Calculated properties

SnSi5C6 in P-4m2, neutral C vacancy (site 2 of 3), 48-atom cell by DFT-r2SCAN -> average outward movement of the atoms coordinating the defect site 0.037 Å, maximum change in position of a host atom 0.056 Å